(010)-oriented Zr2VN3 surface (Immm), t_film = 8.9 Å by DFT (PBEsol) => net moment 0.00 μB per atom
Ta5Mo (Cmmm) by PET-OMAD-S (machine-learned potential) => volume 17.2 Å³ per atom
CaIrP (I41md), (110) surface, 11.7 Å film by vdW-DF-C09 => work function 3.23 eV
V3Mo2Pd (P4/mmm) by DFT (PBEsol) => elastic constant C33 368.7 GPa, elastic constant C44 45.39 GPa, Poisson's ratio (Hill average) 0.363, longitudinal speed of sound in a polycrystal 5.971 km/s, transverse speed of sound in a polycrystal 2.772 km/s, elastic Debye temperature 385.1 K
MgGa2 (I4/mmm), Zn substitutional on Mg (ZnMg), 1 in every 9 substituted by r²SCAN+D4 => density of states within about 0.4 eV of the Fermi level 0.357 states/eV per atom
HfNbO4 (P-421m), neutral missing Nb atom (VNb), relative to the pure elements, supercell of 24 atoms by PET-OMat-S (machine-learned potential) => defect formation energy 4.17 eV
BaMgPt2In (I-4m2) by SOGGA (remark: doubtful: it includes the strain energy of another functional's geometry) => energy of formation -0.64 eV per atom
KV3Sb5 (P6/mmm), Ga substitutional on Sb (Ga_Sb) (6-fold site), 1 in every 15 substituted by OFR2 => density of states within about 0.4 eV of the Fermi level 0.542 states/eV per atom
In3Ga4AsSb6 (Cm), neutral In vacancy (site 1 of 3), 42-atom cell, from the pure elements by r2SCAN meta-GGA => defect formation energy 2.01 eV
TiTaCN (R3m) by optB88-vdW => density of states within about 0.2 eV of the Fermi level 0.342 states/eV per atom, mean Fermi velocity 6.472 10⁵ m/s
La2YLu3O9 (P3m1) by MACE-MPA-0 (machine-learned potential) => energy of formation -3.64 eV per atom
W4Ni9 (R-3m), (10-11) surface, 11.8 Å film by DFT (PBEsol) => surface energy 2.89 J/m²
CsK2InCl6 (R3), Se substitutional on Cl (SeCl) (site 1 of 2), 1 in every 18 substituted by DSH (remark: doubtful) => calculated widest gap near the Fermi level 4.265 eV
L12 TiPd3 (Pm-3m), Au substituting for Ti, 1 in 8 by vdW-DF3-opt1 (remark: doubtful) => density of states within about 0.4 eV of the Fermi level 0.441 states/eV per atom
Ti3Co2Cu3 (P-62m), (10-10) surface, 16.8 Å film by r²SCAN+rVV10 => work function 4.02 eV
FeNi5 (P4/mmm) by HSE06 hybrid DFT => density of states within about 0.2 eV of the Fermi level 0.428 states/eV per atom, spin polarisation near the Fermi level -53.10 %, largest spin moment on one atom 3.214 μB